When orthorhombic TaSe₂F (No. 74) is calculated with DFT (PBEsol), the mean density of states in a window of roughly ±0.2 eV centred on EF is 0.207 states/eV per atom, the G_Hill is 35.42 GPa, the E_VRH is 92.91 GPa, the Voigt-Reuss-Hill Poisson ratio ν_VRH is 0.311, the polycrystalline P-wave velocity is 4.698 km/s and the shear sound speed (polycrystalline) is 2.458 km/s.
We ran DFT (PBEsol) on β-cobalt monoaluminide (+3.6% [110]/[001] shear strain) and found that its mean density of states in a window of roughly ±0.2 eV centred on EF is 0.483 states/eV per atom, its mean Fermi velocity ⟨vF⟩ is 3.072 10⁵ m/s, its E_strain is 6.989 meV/atom and its shear stress is 5.523 GPa.
We ran DFT-LDA on tetragonal intermetallic FeBi₂ (No. 140) and found that its mean density of states in a window of roughly ±0.2 eV centred on EF is 1.041 states/eV per atom, its electron spin polarization in an energy window around EF is -54.43 % and its largest atomic spin magnetic moment is 2.129 μB.
When TiV2Ru (F-43m) (at 3 GPa) is calculated with AM05, the mean density of states in a window of roughly ±0.2 eV centred on EF is 1.106 states/eV per atom and the mean Fermi velocity ⟨vF⟩ is 3.899 10⁵ m/s.
We ran HSE06 hybrid DFT on rhombohedral KNa₂Hg₃SbP (No. 160) (at the lattice parameters of KNa₂Au₃SbP) and found that its mean density of states in a window of roughly ±0.2 eV centred on EF is 0.478 states/eV per atom.
When orthorhombic intermetallic VPd₂ (No. 63) is calculated with DFT (PBEsol), the mean density of states in a window of roughly ±0.2 eV centred on EF is 0.787 states/eV per atom, the electron spin polarization in an energy window around EF is -7.40 %, the G_Hill is 71.22 GPa, the E_VRH is 192.3 GPa, the largest atomic spin magnetic moment is 0.553 μB and the Voigt-Reuss-Hill Poisson ratio ν_VRH is 0.350.
When tetragonal BaAu₃Ge (barium gold germanide) (No. 107) is calculated with r2SCAN+SOC, the mean density of states in a window of roughly ±0.2 eV centred on EF is 0.385 states/eV per atom.
When ZrTiAu8 (P4/m) is calculated with r2SCAN meta-GGA (remark: doubtful), the mean density of states in a window of roughly ±0.2 eV centred on EF is 0.474 states/eV per atom.
We ran r2SCAN+SOC on tetragonal intermetallic IrPt₂ (No. 139) and found that its mean density of states in a window of roughly ±0.2 eV centred on EF is 1.574 states/eV per atom.
We ran HSE06 hybrid DFT on tetragonal intermetallic Ag₂In₅Al (No. 139) and found that its mean density of states in a window of roughly ±0.2 eV centred on EF is 0.421 states/eV per atom.
We ran r2SCAN meta-GGA on hexagonal SrZnSb (strontium zinc antimonide) (No. 194) and found that its mean density of states in a window of roughly ±0.2 eV centred on EF is 0.454 states/eV per atom, its intraband plasma frequency ωp (isotropic average) is 3.947 eV, its ab-plane unscreened plasma frequency is 4.456 eV, its ħω_p,c is 2.652 eV, its (ρλ)_avg over directions is 19.72 10⁻¹⁶ Ω m² and its bulk resistivity × MFP, basal plane is 15.94 10⁻¹⁶ Ω m².
When rhombohedral Tb₂B (terbium boride) (No. 166) is calculated with HSE06 hybrid DFT, the mean density of states in a window of roughly ±0.2 eV centred on EF is 0.584 states/eV per atom, the electron spin polarization in an energy window around EF is -14.05 % and the largest atomic spin magnetic moment is 6.176 μB.
We ran v2-sregTM on orthorhombic PbSi₃CGe₃ (No. 38) (+0.75% isotropic strain within the (010) plane) and found that its mean density of states in a window of roughly ±0.2 eV centred on EF is 0.258 states/eV per atom.
We ran SOGGA on W3Mo3Rh2 (P-4m2) (remark: doubtful) and found that its mean density of states in a window of roughly ±0.2 eV centred on EF is 1.051 states/eV per atom.
We ran DFT (PBEsol) on WMo (C2/m) and found that its mean density of states in a window of roughly ±0.2 eV centred on EF is 0.525 states/eV per atom, its intraband plasma frequency ωp (isotropic average) is 7.823 eV and its (ρλ)_avg over directions is 7.288 10⁻¹⁶ Ω m².
We ran r2SCAN meta-GGA on cubic intermetallic WIr₃ (No. 221) and found that its mean density of states in a window of roughly ±0.2 eV centred on EF is 0.662 states/eV per atom, its mean Fermi velocity ⟨vF⟩ is 4.757 10⁵ m/s, its intraband plasma frequency ωp (isotropic average) is 5.786 eV and its (ρλ)_avg over directions is 8.579 10⁻¹⁶ Ω m².